DFT results

a C dangling bond (backed by three Si) with added F near the interface of SiO2 on the polar faces of 4H-SiC (model 3), 0.9 Å into the 4H-SiC from interface 2, the C face, (000-1), of 4H-SiC against SiO2; TASK (remark: one site in one model; shallow levels aren't counted; a lower structure may be missing; a nearby site is lower; a lower state of another sort isn't counted; includes a wider rearrangement of the stack); equilibrium charge state for EF = E_VBM of 4H-SiC 0.00 e; stable charge state at the CBM of 4H-SiC -2 e